Calculated properties

| Formula | Symmetry | Method | V/N [Å³/atom] |
|---|---|---|---|
| Pt<sub>2</sub>K<sub>3</sub>RbAs<sub>2</sub> | No. 6 | r2SCAN+rVV10 | 27.3 |
| PuCu<sub>2</sub>Bi<sub>2</sub>O<sub>4</sub>S<sub>2</sub> | No. 139 | r2SCAN | 15.4 |
| CrVZr | No. 74 | r2SCAN | 16.5 |
| KAgS<sub>2</sub>O<sub>8</sub> | No. 2 | r2SCAN | 14.2 |